Computed values

[DFT (PBEsol)] Al3P2As (#119) (remark: doubtful): mean electron mass = 0.31 m_e
[DFT (r2SCAN)] IrCoSi2 (#31), on the lattice of IrPdSi2: density of states within about 0.2 eV of the Fermi level = 0.754 states/eV per atom
[AM05] CoPdCu2N (#123), -3% biaxial strain in the (001) plane (remark: doubtful): density of states within about 0.2 eV of the Fermi level = 0.678 states/eV per atom, energy relative to the unstrained cell = 22.13 meV/atom
[hybrid DFT (HSE06)] ScPt2Zn3 (#191), -0.5% biaxial strain in the (0001) plane: calculated band gap = 0.00 eV
[hybrid DFT (HSE06)] ordered Cd0.25Zn0.75Se (#160), -1.2% biaxial strain in the (11-20) plane: volume = 24.2 Å³/atom
[PET-OMat-S (machine-learned potential)] ordered Ta0.5Nb0.5N (#174): bulk modulus = 306 GPa
[vdW-DF-cx] CsMgTlF4 (I4mm): calculated band gap = 4.46 eV
[HISS] LiC2O2 (#12), +2% biaxial strain in the (010) plane: calculated smallest direct gap = 4.835 eV, energy relative to the unstrained cell = 2.724 meV/atom, mean in-plane stress, positive in tension = 1.919 GPa